Compound & Space group & Case & Theory & Remark & Result \\
\hline
monoclinic ZrO2 & - & germanium-germanium pair (Ge(Zr)–Ge(Zr)), spin-1/2 center with charge -1 and roughly C1 symmetry & DD-PBE0 on HSE06 geometries & this charge is never the stable one & total spin population on the Ge atoms 0.48 electrons; total spin population on the O atoms 0.48 electrons; total spin population on the Zr atoms 0.04 electrons \\
cubic Y2O3 & Ia-3 & Ge on Y's site next to a vacancy of Y, charge -1, spin 1/2, on the Y site with 6 O at a mean 2.28 Å and the Y site with 6 O at a mean 2.28 Å, about C1 symmetry & PBEsol on HSE06 geometries & this charge is never the stable one & total spin population on the Ge atoms 0.00 electrons; total spin population on the O atoms 1.02 electrons; total spin population on the Y atoms -0.02 electrons \\